Calculated properties

beta-Si<sub>3</sub>N<sub>4</sub>, tantalum interstitial defect (Ta<sub>i</sub>), ground-state structure at each charge state q; DFT (r2SCAN) (remark: the supercell may bias an open shell's anisotropy; not checked against measurements); lowest eigenvalue of the elastic dipole tensor in charge state +2, with the Fermi level at the VBM (positive for lattice expansion): 4.6 eV; intermediate principal value of the elastic dipole tensor (positive = expansive) for charge state +2, Fermi level at the VBM: 7.2 eV; elastic dipole tensor, max. principal value (q = +2, E<sub>F</sub> at VBM, > 0 for expansion): 7.2 eV
bixbyite In<sub>2</sub>O<sub>3</sub>, carbon interstitial defect (C<sub>i</sub>), at the global minimum of its migration energy profile; hybrid DFT (HSE06) (remark: a rival form or path lies close; not checked against measurements); lowest eigenvalue of the elastic dipole tensor in charge state +4, with the Fermi level at the VBM (positive for lattice expansion): 19.1 eV; intermediate principal value of the elastic dipole tensor (positive = expansive) for charge state +4, Fermi level at the VBM: 24.8 eV; elastic dipole tensor, max. principal value (q = +4, E<sub>F</sub> at VBM, > 0 for expansion): 26.4 eV
cubic diamond (C), aluminum-arsenic pair (AlC–AsC), ground-state structure at each charge state q; DFT (r2SCAN) (remark: the pair may not be bound); lowest eigenvalue of the elastic dipole tensor in charge state +1, with the Fermi level at the VBM (positive for lattice expansion): 30.6 eV; intermediate principal value of the elastic dipole tensor (positive = expansive) for charge state +1, Fermi level at the VBM: 65.1 eV; elastic dipole tensor, max. principal value (q = +1, E<sub>F</sub> at VBM, > 0 for expansion): 65.1 eV
m-HfO<sub>2</sub>, magnesium interstitial defect (Mg<sub>i</sub>), at the global minimum of its migration energy profile; hybrid DFT (HSE06) (remark: a rival form or path lies close; not checked against measurements); lowest eigenvalue of the elastic dipole tensor in charge state +2, with the Fermi level at the VBM (positive for lattice expansion): -1.3 eV; intermediate principal value of the elastic dipole tensor (positive = expansive) for charge state +2, Fermi level at the VBM: 10.5 eV; elastic dipole tensor, max. principal value (q = +2, E<sub>F</sub> at VBM, > 0 for expansion): 18.1 eV
hexagonal La2O3 in P-3m1, F on O's site, in its lowest form at each charge; hybrid DFT (HSE06) (remark: not checked against measurements); lowest eigenvalue of the elastic dipole tensor in charge state +1, with the Fermi level at the VBM (positive for lattice expansion): 1.7 eV; intermediate principal value of the elastic dipole tensor (positive = expansive) for charge state +1, Fermi level at the VBM: 2.7 eV; elastic dipole tensor, max. principal value (q = +1, E<sub>F</sub> at VBM, > 0 for expansion): 2.7 eV
Mg1 O1 in #225, magnesium-site chromium (CrMg), ground-state structure at each charge state q; DD-r2SCAN (remark: the supercell may bias an open shell's anisotropy; not checked against measurements); minimum principal component of the elastic dipole tensor for q = 0 (positive = expansive): 1.4 eV; intermediate eigenvalue of the elastic dipole tensor in charge state 0 (positive for lattice expansion): 1.4 eV; elastic dipole tensor, max. principal value (q = 0, > 0 for expansion): 8.1 eV
4H-SiC in P63mc, F on C's site next to a vacancy of C, in its lowest form at each charge; DFT (r2SCAN) (remark: not checked against measurements); minimum principal component of the elastic dipole tensor for q = 0 (positive = expansive): -13.5 eV; intermediate eigenvalue of the elastic dipole tensor in charge state 0 (positive for lattice expansion): 12.8 eV; elastic dipole tensor, max. principal value (q = 0, > 0 for expansion): 19.1 eV
quartz (SiO<sub>2</sub>) in #154, boron-hydrogen pair (B<sub>Si</sub>–H<sub>i</sub>), ground-state structure at each charge state q; hybrid DFT (HSE06) (remark: not checked against measurements); minimum principal component of the elastic dipole tensor for q = 0 (positive = expansive): -3.3 eV; intermediate eigenvalue of the elastic dipole tensor in charge state 0 (positive for lattice expansion): -3.2 eV; elastic dipole tensor, max. principal value (q = 0, > 0 for expansion): 3.4 eV
wurtzite GaN, chlorine interstitial defect (Cl<sub>i</sub>), at the global minimum of its migration energy profile; DFT (r2SCAN) (remark: a rival form or path lies close; not checked against measurements); lowest eigenvalue of the elastic dipole tensor in charge state +1, with the Fermi level at the VBM (positive for lattice expansion): 15.3 eV; intermediate principal value of the elastic dipole tensor (positive = expansive) for charge state +1, Fermi level at the VBM: 22.2 eV; elastic dipole tensor, max. principal value (q = +1, E<sub>F</sub> at VBM, > 0 for expansion): 32.4 eV
c-BN, nitrogen vacancy (VN), ground-state structure at each charge state q; DFT (r2SCAN) (remark: not checked against measurements); lowest eigenvalue of the elastic dipole tensor in charge state -1, with the Fermi level at the VBM (positive for lattice expansion): -12.8 eV; intermediate principal value of the elastic dipole tensor (positive = expansive) for charge state -1, Fermi level at the VBM: -12.8 eV; elastic dipole tensor, max. principal value (q = -1, E<sub>F</sub> at VBM, > 0 for expansion): 19.2 eV
CuAu-I ordered InGaAs<sub>2</sub> in #115, arsenic antisite on the indium site (AsIn), ordered alloy, ground-state structure in each charge state; DD-r2SCAN (remark: not checked against measurements); lowest eigenvalue of the elastic dipole tensor in charge state +2, with the Fermi level at the VBM (positive for lattice expansion): -5.5 eV; intermediate principal value of the elastic dipole tensor (positive = expansive) for charge state +2, Fermi level at the VBM: 1.3 eV; elastic dipole tensor, max. principal value (q = +2, E<sub>F</sub> at VBM, > 0 for expansion): 1.3 eV
diamond cubic Si in #227, platinum at a substitutional site (PtSi), ground-state structure at each charge state q; DD-r2SCAN; lowest eigenvalue of the elastic dipole tensor in charge state +1, with the Fermi level at the VBM (positive for lattice expansion): -3.9 eV; intermediate principal value of the elastic dipole tensor (positive = expansive) for charge state +1, Fermi level at the VBM: -3.2 eV; elastic dipole tensor, max. principal value (q = +1, E<sub>F</sub> at VBM, > 0 for expansion): 4.7 eV
β-Ga<sub>2</sub>O<sub>3</sub> in #12, nitrogen-titanium pair (NO–TiGa), ground-state structure at each charge state q; DD-r2SCAN (remark: the pair may not be bound; the supercell may bias an open shell's anisotropy; not checked against measurements); lowest eigenvalue of the elastic dipole tensor in charge state +1, with the Fermi level at the VBM (positive for lattice expansion): 2.8 eV; intermediate principal value of the elastic dipole tensor (positive = expansive) for charge state +1, Fermi level at the VBM: 5.0 eV; elastic dipole tensor, max. principal value (q = +1, E<sub>F</sub> at VBM, > 0 for expansion): 5.4 eV
cubic Y2O3 in Ia-3, Cl on O's site next to a vacancy of O, in the lowest form on its migration path; DFT (r2SCAN) (remark: a rival form or path lies close; not checked against measurements); lowest eigenvalue of the elastic dipole tensor in charge state +3, with the Fermi level at the VBM (positive for lattice expansion): 6.2 eV; intermediate principal value of the elastic dipole tensor (positive = expansive) for charge state +3, Fermi level at the VBM: 15.2 eV; elastic dipole tensor, max. principal value (q = +3, E<sub>F</sub> at VBM, > 0 for expansion): 17.6 eV
wurtzite AlN, germanium-hydrogen pair (Ge<sub>Al</sub>–H<sub>i</sub>), ground-state structure at each charge state q; DFT (r2SCAN) (remark: not checked against measurements); minimum principal component of the elastic dipole tensor for q = 0 (positive = expansive): 2.7 eV; intermediate eigenvalue of the elastic dipole tensor in charge state 0 (positive for lattice expansion): 3.2 eV; elastic dipole tensor, max. principal value (q = 0, > 0 for expansion): 8.9 eV
corundum (Al<sub>2</sub>O<sub>3</sub>), ruthenium interstitial defect (Ru<sub>i</sub>), ground-state structure at each charge state q; DFT (r2SCAN) (remark: not checked against measurements); lowest eigenvalue of the elastic dipole tensor in charge state +2, with the Fermi level at the VBM (positive for lattice expansion): 17.2 eV; intermediate principal value of the elastic dipole tensor (positive = expansive) for charge state +2, Fermi level at the VBM: 17.2 eV; elastic dipole tensor, max. principal value (q = +2, E<sub>F</sub> at VBM, > 0 for expansion): 40.8 eV